Calculated properties

Formula	Space group	Case	Theory	¹³C hyperfine A-tensor eigenvalue closest to zero [MHz]	Middle principal component of the carbon-13 HFC tensor (ordered by magnitude) [MHz]	Principal ¹³C hyperfine coupling constant of largest magnitude [MHz]	Core spin-polarisation contribution to the ¹³C Fermi contact term [MHz]
β-SiC	-	Be substituting for Si (Be(Si)), 3C polytype, charge 0, spin 1, about C2v symmetry, nucleus: C with 4 Si at 1.89 to 1.90 Å, 3.0 Å from the atom with the most spin, mean of 2 alike	HSE06 hybrid DFT	2.71	2.86	11.0	-2.98
cubic diamond (C)	-	substitutional Au impurity (Au(C)), charge -2, spin 1/2, about Cs symmetry, nucleus: C with 4 C at 1.52 to 1.55 Å, 5.36 Å from the atom with the most spin	HSE06 hybrid DFT	17.1	17.3	21.6	-1.10
β-Si3N4	P63/m	C on Si's site next to Ge on Si's site, charge +1, spin 1/2, about C1 symmetry, nucleus: C with 3 N at 1.38 to 1.40 Å, part of the defect, 2.55 Å from the atom with the most spin	HSE06 hybrid DFT	-0.43	-0.75	1.86	-0.08